Computed values

Crystal & Case & Functional & Remark & Result \\
\hline
pristine am-InGaZnO₄ surface & Cl atom (in ClMoO2; bonded to Mo) of reacted MoO2Cl2 (split into ClMoO2 (on Ga and O) and Cl (on Zn)), coverage = 0.86/nm2 & r²SCAN ΔSCF on r²SCAN+rVV10 geometries & not checked against measurements; one small patch, and a learned potential made the glass; other products may be lower & core-level Cl 2p3/2 binding-energy shift (relative to Cl bonded to Mo in gaseous MoO2Cl2) -0.52 eV; initial-state part of the Cl 2p3/2 shift (relative to Cl bonded to Mo in gaseous MoO2Cl2) 0.74 eV; final-state (screening) part of the Cl 2p3/2 shift (relative to Cl bonded to Mo in gaseous MoO2Cl2) -1.26 eV \\
clean Co(0001) & Cl atom (in Cl2MoO; bonded to Mo, and to Co of the surface) of the adsorbed product of the step MoO2Cl2 → MoOCl2* + O*, coverage = 1.19/nm2 & r²SCAN ΔSCF on r²SCAN+rVV10 geometries & not checked against measurements; the product may have lower forms & core-level Cl 2p3/2 binding-energy shift (relative to Cl bonded to Mo in gaseous MoO2Cl2, after adding the adsorbate-free surface's work function) -2.81 eV; initial-state part of the Cl 2p3/2 shift (relative to Cl bonded to Mo in gaseous MoO2Cl2, after adding the adsorbate-free surface's work function) 0.03 eV; final-state (screening) part of the Cl 2p3/2 shift (relative to Cl bonded to Mo in gaseous MoO2Cl2, after adding the adsorbate-free surface's work function) -2.84 eV \\
Mo(110), with half a layer of O in threefold hollows (2×1) & Cl atom (bonded to 3 Mo of the surface) of the adsorbed product of the step TiCl4 → TiCl3* + Cl*, coverage 0.89 per nm² & r²SCAN ΔSCF on r²SCAN+rVV10 geometries & not checked against measurements; the product may have lower forms & core-level Cl 2p3/2 binding-energy shift (relative to Cl bonded to Ti in gaseous TiCl4, after adding the adsorbate-free surface's work function) -2.10 eV; initial-state part of the Cl 2p3/2 shift (relative to Cl bonded to Ti in gaseous TiCl4, after adding the adsorbate-free surface's work function) 0.52 eV; final-state (screening) part of the Cl 2p3/2 shift (relative to Cl bonded to Ti in gaseous TiCl4, after adding the adsorbate-free surface's work function) -2.62 eV \\
(0001) face of beta-Si₃N₄ bearing 6.0 NH₂ and 6.0 NH species per square nanometre & Cl atom (in Cl4W; bonded to W; one of 4 alike) of the adsorbed product of the step N-H* + WCl5 → N-WCl4* + HCl, coverage = 0.67/nm2 & HSE06 ΔSCF on r²SCAN+rVV10 geometries & not checked against measurements; the product may have lower forms & core-level Cl 2p3/2 binding-energy shift (relative to Cl bonded to H in gaseous HCl) -5.39 eV \\
clean Ru(0001) & Cl atom (bonded to Si) of intact adsorbed SiCl4, coverage = 0.99/nm2 & RPBE ΔSCF on r²SCAN+rVV10 geometries & not checked against measurements; at best metastable, as a reacted form is lower; a charge-transfer final state, so the main line may lie higher & core-level Cl 2p3/2 binding-energy shift (relative to Cl bonded to Si in gaseous SiCl4, after adding the adsorbate-free surface's work function) -1.12 eV \\
H-terminated Si(100)-(2×1) (one H per dimer atom) & Cl atom (in Cl2HMoO; bonded to Mo; one of 2 alike) of reacted MoO2Cl2 (split into Cl2HMoO (with H from the slab, on Si) and O (on Si)), coverage = 0.85/nm2 & HSE06 ΔSCF on r²SCAN+rVV10 geometries & not checked against measurements; other products may be lower; less sure, as electrons probably drifted into a level that the hole pulls down & core-level Cl 2p3/2 binding-energy shift (relative to Cl bonded to Mo in gaseous MoO2Cl2) -2.81 eV \\
SiO₂ (amorphous, 4.1 surface OH per nm²) & Cl atom (in Cl2Si; bonded to Si; one of 2 alike) of the adsorbed product of the step O-H* + O-SiCl3* → (O)2SiCl2* + HCl (earlier: SiCl4 binds at O-H and loses Cl as HCl), coverage = 0.69/nm2 & HSE06 ΔSCF on r²SCAN+rVV10 geometries & not checked against measurements; one small patch, and a learned potential made the glass; the surface is metastable, as it has a lower form; the product may have lower forms & core-level Cl 2p3/2 binding-energy shift (relative to Cl bonded to Si in gaseous SiCl4) -0.56 eV \\
bare (110) face of NiAl & Cl atom (bonded to Ta) of intact adsorbed TaCl5, coverage = 1.08/nm2 & PBEsol ΔSCF on r²SCAN+rVV10 geometries & not checked against measurements; a charge-transfer final state, so the main line may lie higher & core-level Cl 2p3/2 binding-energy shift (relative to Cl bonded to Ta in gaseous TaCl5, 2.27 Å from its heavy neighbour, after adding the adsorbate-free surface's work function) -3.65 eV \\
(001)-oriented monoclinic HfO₂ after surface hydroxylation (7.6 × 10¹⁴ OH/cm² in bridging sites) & Cl atom (in ClMoO2; bonded to Mo; accepting an H bond from O) of the adsorbed product of the step O-H* + MoO2Cl2 → O-MoO2Cl* + HCl, coverage = 0.95/nm2 & PBEsol ΔSCF on r²SCAN+rVV10 geometries & not checked against measurements; the product may have lower forms & core-level Cl 2p3/2 binding-energy shift (relative to Cl bonded to Mo in gaseous MoO2Cl2) -2.88 eV \\
clean Ir(111) & Cl atom (bonded to 3 Ir of the surface; one of 2 alike) of the adsorbed product of the step TiCl3* → TiCl2* + Cl* (earlier: TiCl4 dissociates at its bond to Cl), coverage = 0.98/nm2 & RPBE ΔSCF on r²SCAN+rVV10 geometries & not checked against measurements; the product may have lower forms & core-level Cl 2p3/2 binding-energy shift (relative to Cl bonded to Ti in gaseous TiCl4, after adding the adsorbate-free surface's work function) -1.77 eV \\
clean W(110) & Cl atom (bonded to Mo) of intact adsorbed MoO2Cl2, coverage = 0.88/nm2 & r²SCAN ΔSCF on r²SCAN+rVV10 geometries & not checked against measurements; partly dissociated, with a bond stretched by over 18%; at best metastable, as a reacted form is lower & core-level Cl 2p3/2 binding-energy shift (relative to Cl bonded to Mo in gaseous MoO2Cl2, after adding the adsorbate-free surface's work function) -3.82 eV; initial-state part of the Cl 2p3/2 shift (relative to Cl bonded to Mo in gaseous MoO2Cl2, after adding the adsorbate-free surface's work function) -1.33 eV; final-state (screening) part of the Cl 2p3/2 shift (relative to Cl bonded to Mo in gaseous MoO2Cl2, after adding the adsorbate-free surface's work function) -2.49 eV \\
Al₂O₃ (amorphous, 7.2 surface OH per nm²) & Cl atom (in Cl2HSi; bonded to Si; one of 2 alike) of reacted SiHCl3 (split into Cl2H2OSi (with OH from the slab, with no bond to the surface) and Cl (on Al)), coverage = 0.90/nm2 & PBEsol ΔSCF on r²SCAN+rVV10 geometries & not checked against measurements; one small patch, and a learned potential made the glass; the surface is metastable, as it has a lower form; other products may be lower & core-level Cl 2p3/2 binding-energy shift (relative to Cl bonded to Si in gaseous SiHCl3) -1.47 eV \\
CoSi₂(111) (bare, Si-Co-Si termination) & Cl atom (in Cl3Mo; bonded to Mo, and to Si of the surface; one of 3 alike) of reacted MoCl5 (split into Cl3Mo (on Co and Si), Cl (on Co and Si) and Cl (on Si)), coverage = 0.91/nm2 & PBEsol ΔSCF on r²SCAN+rVV10 geometries & not checked against measurements; other products may be lower & core-level Cl 2p3/2 binding-energy shift (relative to Cl bonded to H in gaseous HCl, after adding the adsorbate-free surface's work function) -3.58 eV \\
bare RuAl(110) & Cl atom (bonded to Al and 2 Ru of the surface) of reacted TiCl4 (split into Cl3Ti (on Al and Ru) and Cl (on Al and Ru)), coverage 1.00 per nm² & PBEsol ΔSCF on r²SCAN+rVV10 geometries & not checked against measurements; other products may be lower & core-level Cl 2p3/2 binding-energy shift (relative to Cl bonded to Ti in gaseous TiCl4, after adding the adsorbate-free surface's work function) -2.28 eV \\
bare (100) face of TiN & Cl atom (bonded to Mo) of intact adsorbed MoCl5, coverage = 0.86/nm2 & PBEsol ΔSCF on r²SCAN+rVV10 geometries & not checked against measurements; may be in another magnetic state; a charge-transfer final state, so the main line may lie higher & core-level Cl 2p3/2 binding-energy shift (relative to Cl bonded to H in gaseous HCl, after adding the adsorbate-free surface's work function) -7.08 eV \\
pristine (010) facet of Pnma NiSi (smallest lattice constant b) & Cl atom (bonded to B, and to Si of the surface) of intact adsorbed BCl3, coverage = 0.89/nm2 & PBEsol ΔSCF on r²SCAN+rVV10 geometries & not checked against measurements; the thin slab distorts; the surface is metastable, as it has a lower form; at best metastable, as a reacted form is lower & core-level Cl 2p3/2 binding-energy shift (relative to Cl bonded to B in gaseous BCl3, after adding the adsorbate-free surface's work function) -2.67 eV \\
clean Cu(111) & Cl atom (in Cl3Si; bonded to Si, and to Cu of the surface) of reacted SiCl4 (split into Cl3Si (on Cu) and Cl (on Cu)), coverage = 1.14/nm2 & PBEsol ΔSCF on r²SCAN+rVV10 geometries & not checked against measurements; other products may be lower & core-level Cl 2p3/2 binding-energy shift (relative to Cl bonded to Si in gaseous SiCl4, after adding the adsorbate-free surface's work function) -2.84 eV \\